Computed values

transition-state theory on r2SCAN+rVV10 gives the reaction [C2H5O]* + Hf(NMe2)4 → NMe2* + [C2H5O]Hf(NMe2)3 (Hf(NMe2)4 = tetrakis(dimethylamido)hafnium) at a full inhibitor layer of ethanol (bound by EtOH → C2H5O* + H*; 5.1 per nm²) on clean C54-TiSi2(001) (1.57 nm² slab cell, gas phase at 10 Pa) (remark: not checked against measurements; a surface atom is drawn up, over an unknown barrier; from a constrained structure, not a true saddle; includes a rearrangement of the surface; the slab has a lower form; the top may be a constrained point on the way into the layer; with estimated vibrations) an Arrhenius activation energy referenced to the adsorbed state at 250 °C of 0.94 eV, a lg(A/s⁻¹) for the forward reaction of the adsorbed reactant, T = 250 °C of 8.1, a log10 of the first-order rate constant for reaction of the adsorbed species, in s⁻¹, at 250 °C of -1.0 and a log10 of the reaction probability per surface collision at 250 °C of -15.2. transition-state theory on r2SCAN+rVV10 gives the reaction Ru(chd)(CO)3 → Ru(chd)(CO)2* + CO* (Ru(chd)(CO)3 = tricarbonyl(1,3-cyclohexadiene)ruthenium) at a full inhibitor layer of acetylacetone (enol) (bound by Hacac → C5H7O2* + ½ H2; 2.7 per nm²) on bare (111) face of copper (1.48 nm² slab cell, gas phase at 10 Pa) (remark: not checked against measurements; an unconfirmed saddle; the inhibitors move aside, over an unknown barrier; with estimated vibrations) an Arrhenius activation energy referenced to the adsorbed state at 250 °C of 0.55 eV, a lg(A/s⁻¹) for the forward reaction of the adsorbed reactant, T = 250 °C of 12.5, a log10 of the first-order rate constant for reaction of the adsorbed species, in s⁻¹, at 250 °C of 7.2, a log10 kr (reverse reaction, kr in s⁻¹) at 250 °C of -2.0 and a log10 of the reaction probability per surface collision at 250 °C of -8.6. transition-state theory on rev-vdW-DF2//r2SCAN+rVV10 gives the reaction O-[C3H9Si]* + Hf(NMe2)4 → O-Hf(NMe2)3* + [C3H9Si]NMe2 (Hf(NMe2)4 = tetrakis(dimethylamido)hafnium) at a full inhibitor layer of (dimethylamino)trimethylsilane (bound by SiMe3(NMe2) + H* → SiC3H9* + C2H7N; 3.1 per nm²) on hydroxylated monoclinic HfO2(-111) surface with 2.3 terminal and 2.3 bridging OH groups per nm² (1.31 nm² slab cell, gas phase at 10 Pa) (remark: not checked against measurements; from a constrained structure, not a true saddle; with estimated vibrations) an Arrhenius activation energy referenced to the adsorbed state at 250 °C of 3.70 eV, a log10 of the first-order rate constant for reaction of the adsorbed species, in s⁻¹, at 250 °C of -29.1 and a log10 of the reaction probability per surface collision at 250 °C of -43.7. transition-state theory on rev-vdW-DF2//r2SCAN+rVV10 predicts that the reaction O-H* + MoO2(acac)2 → O-MoO2(acac)* + Hacac (MoO2(acac)2 = bis(acetylacetonato)dioxomolybdenum) at a full inhibitor layer of bis(dimethylamino)dimethylsilane (bound by SiMe2(NMe2)2 + H* → SiC4H12N* + C2H7N; 1.8 per nm²) on a-Al2O3 (7.2 OH/nm²) (1.11 nm² slab cell, gas phase at 10 Pa) (remark: not checked against measurements; a higher saddle may lie on the way; an unconfirmed saddle; crowded by its periodic images; one patch of a glass that a learned potential made; the slab has a lower form; with estimated vibrations) has an Arrhenius activation energy referenced to the adsorbed state at 250 °C of 0.93 eV and a log10 of the first-order rate constant for reaction of the adsorbed species, in s⁻¹, at 250 °C of 1.1. transition-state theory on r2SCAN+rVV10 predicts that the reaction HfCl4 → HfCl3* + Cl* at a full inhibitor layer of (dimethylamino)trimethylsilane (bound by SiMe3(NMe2) → SiC4H12N* + CH3*; 1.1 per nm²) on bare WC(0001), W termination (0.88 nm² slab cell, gas phase at 10 Pa) (remark: not checked against measurements; with estimated vibrations) has an Arrhenius activation energy referenced to the adsorbed state at 250 °C of 0.15 eV, a lg(A/s⁻¹) for the forward reaction of the adsorbed reactant, T = 250 °C of 13.1, a log10 of the first-order rate constant for reaction of the adsorbed species, in s⁻¹, at 250 °C of 11.7, a log10 kr (reverse reaction, kr in s⁻¹) at 250 °C of 12.1 and a log₁₀ of the forward reaction rate per surface site (s⁻¹) at 250 °C, back reaction ignored of 4.1. transition-state theory on rev-vdW-DF2//r2SCAN+rVV10 gives the reaction [C6H5O3P]H* + Ru(EtCp)2 → [C6H5O3P]Ru(EtCp)* + EtCpH (Ru(EtCp)2 = bis(ethylcyclopentadienyl)ruthenium) at a full inhibitor layer of phenylphosphonic acid (bound by PhPO3H2 + OH* → PC6H6O3* + H2O; 3.4 per nm²) on a-SiO2 (4.1 OH/nm²) (1.45 nm² slab cell, gas phase at 10 Pa) (remark: not checked against measurements; from a constrained structure, not a true saddle; one patch of a glass that a learned potential made; the slab has a lower form; with estimated vibrations) an Arrhenius activation energy referenced to the adsorbed state at 250 °C of 2.35 eV, a log10 of the first-order rate constant for reaction of the adsorbed species, in s⁻¹, at 250 °C of -11.6, a log10 kr (reverse reaction, kr in s⁻¹) at 250 °C of 2.0 and a log10 of the reaction probability per surface collision at 250 °C of -25.0. transition-state theory on rev-vdW-DF2//r2SCAN+rVV10 predicts that the reaction [C4H9S]* + Y(MeCp)3 → MeCp* + [C4H9S]Y(MeCp)2 (Y(MeCp)3 = tris(methylcyclopentadienyl)yttrium) at a full inhibitor layer of butanethiol (bound by BuSH → C4H9S* + ½ H2; 5.6 per nm²) on clean TiN(100) (1.78 nm² slab cell, gas phase at 10 Pa) (remark: not checked against measurements; an inhibitor lifts off the surface, over an unknown barrier; from a constrained structure, not a true saddle; its electronic state is in doubt; the reference layer relaxed to a lower form; with estimated vibrations) has an Arrhenius activation energy referenced to the adsorbed state at 250 °C of 5.18 eV and a log10 of the first-order rate constant for reaction of the adsorbed species, in s⁻¹, at 250 °C of -36.6. transition-state theory on rev-vdW-DF2//r2SCAN+rVV10 predicts that the reaction NiCp2 → Ni(C5H5)* + C5H5* (NiCp2 = bis(cyclopentadienyl)nickel) at a full inhibitor layer of aniline (bound by aniline → C6H6N* + ½ H2; 1.9 per nm²), less one molecule per cell, on bare (0001) face of ruthenium (1.57 nm² slab cell, gas phase at 10 Pa) (remark: not checked against measurements; a higher saddle may lie on the way; from a constrained structure, not a true saddle; with estimated vibrations) has an Arrhenius activation energy referenced to the adsorbed state at 250 °C of 0.26 eV, a log10 of the first-order rate constant for reaction of the adsorbed species, in s⁻¹, at 250 °C of 11.2, a log10 kr (reverse reaction, kr in s⁻¹) at 250 °C of 3.5 and a log10 of the reaction probability per surface collision at 250 °C of 0.0. transition-state theory on optB88-vdW//r2SCAN+rVV10 predicts that the reaction Mo(C6H6)2 → Mo(C6H6)* + C6H6 on w-CoO(0001) with a bridging OH density of 5.7 × 10¹⁴ cm⁻² (Co native oxide model) (1.40 nm² slab cell, gas phase at 10 Pa) (remark: r2SCAN+rVV10 missed its lab check on sticking probabilities; a lower path may exist; this method nearly closes the oxide's gap) has an Arrhenius activation energy referenced to the adsorbed state at 250 °C of 0.76 eV, a log10 of the first-order rate constant for reaction of the adsorbed species, in s⁻¹, at 250 °C of 5.5 and a log10 kr (reverse reaction, kr in s⁻¹) at 250 °C of 1.5. transition-state theory on rev-vdW-DF2//r2SCAN+rVV10 predicts that the reaction C6H5S* + H2 → PhSH + H* at a full inhibitor layer of benzenethiol (bound by PhSH → C6H5S* + ½ H2; 2.0 per nm²) on bare (110) face of tungsten (1.48 nm² slab cell, gas phase at 10 Pa) (remark: r2SCAN+rVV10 missed its lab check on layers' densities and losses; a lower path may exist; the products lie above the transition state) has an Arrhenius activation energy referenced to the adsorbed state at 250 °C of 0.97 eV, a log10 of the first-order rate constant for reaction of the adsorbed species, in s⁻¹, at 250 °C of 0.7 and a log10 of the reaction probability per surface collision at 250 °C of -31.4. transition-state theory on rev-vdW-DF2//r2SCAN+rVV10 predicts that the reaction Hf(NMe2)4 → C8H23HfN4* + H* (by C-H scission; Hf(NMe2)4 = tetrakis(dimethylamido)hafnium) at a full inhibitor layer of butanethiol (bound by BuSH → C4H9S* + H*; 4.4 per nm²) on unpassivated (010)-oriented NiSi (Pnma axes, with b the smallest lattice constant) (1.13 nm² slab cell, gas phase at 10 Pa) (remark: not checked against measurements; crowded by its periodic images; the slab has a lower form; with estimated vibrations) has an Arrhenius activation energy referenced to the adsorbed state at 250 °C of 2.64 eV and a log10 of the first-order rate constant for reaction of the adsorbed species, in s⁻¹, at 250 °C of -18.5. transition-state theory on optB88-vdW//r2SCAN+rVV10 gives the reaction Ru(EtCp)2 → C14H17Ru* + H* (by C-H scission, on the surface's metal atoms; Ru(EtCp)2 = bis(ethylcyclopentadienyl)ruthenium) on bare tetragonal W2N(001), of the β-Mo2N type (1.46 nm² cell, gas at 10 Pa) (remark: r2SCAN+rVV10 missed its lab check on sticking probabilities; crowded by its periodic images; its electronic state is in doubt; the adsorbed molecule has a nearly broken bond; the slab has a lower form) an Arrhenius activation energy referenced to the adsorbed state at 250 °C of 0.15 eV and a log10 of the first-order rate constant for reaction of the adsorbed species, in s⁻¹, at 250 °C of 11.9. transition-state theory on r2SCAN+rVV10 gives the reaction O-H* + Si(nPr)(OMe)3 → O-Si(nPr)(OMe)2* + MeOH (Si(nPr)(OMe)3 = trimethoxy(propyl)silane) on a-WO3 with 4.1 OH/nm² (W native oxide model) (1.46 nm² slab cell, gas phase at 10 Pa) (remark: this method missed its lab check on sticking probabilities; a higher saddle may lie on the way; an approximate top, which may be no true saddle; one patch of a glass that a learned potential made; with estimated vibrations) an Arrhenius activation energy referenced to the adsorbed state at 250 °C of 0.74 eV, a lg(A/s⁻¹) for the forward reaction of the adsorbed reactant, T = 250 °C of 11.2, a log10 of the first-order rate constant for reaction of the adsorbed species, in s⁻¹, at 250 °C of 4.1, a log10 kr (reverse reaction, kr in s⁻¹) at 250 °C of -0.1 and a log10 of the reaction probability per surface collision at 250 °C of -4.7. transition-state theory on r2SCAN+rVV10 predicts that the reaction Ru(tmm)(CO)3 → RuC7H6O3* (in which the surface's O-H bond parts; Ru(tmm)(CO)3 = tricarbonyl(trimethylenemethane)ruthenium) at a full inhibitor layer of aniline (bound by aniline + OH* → C6H6N* + H2O; 3.3 per nm²), less one molecule per cell, on hydroxylated hexagonal La2O3(0001), with 10.0 OH per nm² (1.20 nm² cell, gas at 10 Pa) (remark: not checked against measurements; the slab has a lower form; the surface has many forms, and lower ones may exist; with estimated vibrations) has an Arrhenius activation energy referenced to the adsorbed state at 250 °C of 0.98 eV, a lg(A/s⁻¹) for the forward reaction of the adsorbed reactant, T = 250 °C of 12.4, a log10 of the first-order rate constant for reaction of the adsorbed species, in s⁻¹, at 250 °C of 3.0 and a log₁₀ of the forward reaction rate per surface site (s⁻¹) at 250 °C, back reaction ignored of -3.7. transition-state theory on rev-vdW-DF2//r2SCAN+rVV10 predicts that the reaction Ru(C5H5)(CO)2* + H2 → RuH(C5H5)(CO)2* + H* (with that H on an atom that held the fragment) on β-Si3N4(0001) with 6.0 OH and 6.0 NH per nm², carrying the product of O-H* + RuCpEt(CO)2 → O-Ru(C5H5)(CO)2* + C2H6 (1.50 nm² cell, gas at 10 Pa) (remark: not checked against measurements; the slab has a lower form) has an Arrhenius activation energy referenced to the adsorbed state at 250 °C of 1.42 eV, a log10 of the first-order rate constant for reaction of the adsorbed species, in s⁻¹, at 250 °C of -2.2 and a log10 of the reaction probability per surface collision at 250 °C of -15.2. transition-state theory on rev-vdW-DF2//r2SCAN+rVV10 predicts that the reaction PH2(tBu) → PH(tBu)* + H* (PH2(tBu) = (tert-butyl)phosphine) on H/Si0.5Ge0.5(100)-(2×1) (two H per dimer, one on each atom) (1.22 nm² slab cell, gas phase at 10 Pa) (remark: this method missed its lab check on sticking probabilities; one random arrangement of the alloy) has an Arrhenius activation energy referenced to the adsorbed state at 250 °C of 0.79 eV, a log10 of the first-order rate constant for reaction of the adsorbed species, in s⁻¹, at 250 °C of 4.4, a log10 kr (reverse reaction, kr in s⁻¹) at 250 °C of 4.9 and a log₁₀ of the forward reaction rate per surface site (s⁻¹) at 250 °C, back reaction ignored of -5.1. transition-state theory on HSE06-D3(BJ)//r2SCAN+rVV10 gives the reaction Ru(PhEt)* + H2 → Ru(H2)* + PhEt on amorphous MoO3 with 4.1 OH per nm² (a model of molybdenum's native oxide), carrying the product of Ru(PhEt)(Et-chd) → Ru(PhEt)* + Et-chd (1.46 nm² slab cell, gas phase at 10 Pa) (remark: not checked against measurements; a lower path may exist; a structure isn't fully relaxed; from a constrained structure, not a true saddle; includes a rearrangement of the surface; its electronic state is in doubt; one patch of a glass that a learned potential made; the precursor's own reaction is doubtful; with estimated vibrations) an Arrhenius activation energy referenced to the adsorbed state at 250 °C of 1.24 eV and a log10 of the first-order rate constant for reaction of the adsorbed species, in s⁻¹, at 250 °C of 2.6. transition-state theory on r2SCAN+rVV10 gives the reaction O-H* + HfCp2Cl2 → O-Hf(C5H5)2Cl* + HCl (HfCp2Cl2 = dichlorobis(cyclopentadienyl)hafnium) on amorphous RuO2 film on Ru(0001) bearing 3.8 OH/nm² (model of the native oxide on Ru) (1.57 nm² slab cell, gas phase at 10 Pa) (remark: this method missed its lab check on sticking probabilities; a lower path may exist; includes a rearrangement of the surface; one patch of a glass that a learned potential made) an Arrhenius activation energy referenced to the adsorbed state at 250 °C of 0.63 eV, a lg(A/s⁻¹) for the forward reaction of the adsorbed reactant, T = 250 °C of 13.1 and a log10 of the first-order rate constant for reaction of the adsorbed species, in s⁻¹, at 250 °C of 7.0. transition-state theory on r2SCAN+rVV10 gives the reaction aniline → C6H6N* + H* (by C-H scission, on the surface's metal atoms) on bare cubic TaN(100), distorted (1.54 nm² slab cell, gas phase at 10 Pa) (remark: this method missed its lab check on sticking probabilities; a structure isn't fully relaxed; its electronic state is in doubt; the ideal slab's distortion is peculiar to this cell) an Arrhenius activation energy referenced to the adsorbed state at 250 °C of 1.24 eV, a lg(A/s⁻¹) for the forward reaction of the adsorbed reactant, T = 250 °C of 13.6, a log10 of the first-order rate constant for reaction of the adsorbed species, in s⁻¹, at 250 °C of 1.7, a log10 kr (reverse reaction, kr in s⁻¹) at 250 °C of -0.5 and a log10 of the reaction probability per surface collision at 250 °C of 0.0. transition-state theory on r2SCAN+rVV10 gives the reaction O-H* + RuO4 → O-RuO3(OH)* on hydroxylated rutile SnO2(110) surface, terminal OH density 4.7 nm⁻² and bridging OH density 4.7 nm⁻² (1.29 nm² slab cell, gas phase at 10 Pa) (remark: this method missed its lab check on sticking probabilities; sensitive to the slab's thickness) an Arrhenius activation energy referenced to the adsorbed state at 250 °C of 0.97 eV, a lg(A/s⁻¹) for the forward reaction of the adsorbed reactant, T = 250 °C of 11.0, a log10 of the first-order rate constant for reaction of the adsorbed species, in s⁻¹, at 250 °C of 1.6 and a log₁₀ of the forward reaction rate per surface site (s⁻¹) at 250 °C, back reaction ignored of -5.8.